| formula | method | remark | adsorption energy from the free atom (negative if bound) [eV] |
|---|---|---|---|
| isolated Co adatom on Al(111) with 25% Zn in the top layer | RPBE | the same calculation in r2SCAN+rVV10 missed its lab check on metal adatoms; the adatom is metastable, as it's lower once it enters or rearranges the surface; functionals disagree on its spin; the added element's arrangement is assumed | -3.171 |